Computed values

monoclinic Cu2GeS3 (space group Cc) by r2SCAN meta-GGA → minimum germanium–sulfur bond distance d_min 2.21 Å, minimum copper–sulfur bond distance d_min 2.27 Å
Mg2PN3 (space group Cmc21), interstitial N by r²SCAN with HSE06 band edges → ZPL position for electron capture by a center of charge 0 2.95 eV, reorganisation energy λ for electron capture by a centre of charge 0 1.58 eV, PL peak position for radiative electron capture by the 0 charge state 1.37 eV, luminescence band width at room temperature for capture of an electron by the defect with charge 0 0.86 eV
tetragonal ZrSiO4 (space group I41/amd), Va_Si–P_Si pair by HSE06 hybrid DFT (remark: P_Si–v_Si can rearrange into a lower defect; v_Si can rearrange into a lower defect) → binding energy for Fermi energy at mid-gap (positive means attraction) 1.07 eV
orthorhombic calcium zirconium oxide (Ca2ZrO4) (space group Pbam), O vacancy hopping, ion charge: -2, path: the easiest by r²SCAN on a learned potential's paths → barrier height for migration 1.00 eV
orthorhombic CaAlO4B(010) slab (space group Ccc2), top layer O, then Ca, from the bulk band edges by r2SCAN meta-GGA → IP 6.60 eV
orthorhombic tin sulfide (SnS) (space group P212121), (100) slab, top layer Sn, then Sn and S by r²SCAN+rVV10 → surface formation energy 0.37 J m⁻²
HgCdTe2 (space group P3m1), F on Te's site, site 1a at 0 0 0.37, in the growth that favours it most by r²SCAN+rVV10 with HSE06 band edges (remark: further charges may be stable) → defect formation energy at the valence band maximum (q = +1) 0.93 eV, defect formation energy at the valence band maximum (q = -1) 2.08 eV
triclinic tantalum sulfide (Ta3S5) (space group P1), (10-1) slab, top layer half a plane of Ta, then 5 S by r2SCAN meta-GGA → E_vac − EF 4.83 eV
cubic CsBC3BrF9(110) slab (space group P213), top layer F (out of CF), then half a plane of F, half a plane of F, half a plane of F, F, C (out of CF) and C by r2SCAN meta-GGA → outward shift δz of outer F atoms with respect to mid-slab 0.01 Å
MgCd4S5 (space group I-4), In on Cd's site by DD-RSH-CAM → (+/0) thermodynamic transition level above the valence band edge 3.22 eV, (+/0) thermodynamic transition level below the conduction band edge 0.04 eV
SrSiO3 (space group P-1), (001) surface, ending in 2 O over O, from the bulk band edges by r2SCAN meta-GGA → IP 5.97 eV
orthorhombic SrAu2Al intermetallic (space group Pnma), (100) slab, top layer Au, then SrAu by r2SCAN meta-GGA → outward shift δz of outer Au atoms with respect to mid-slab -0.08 Å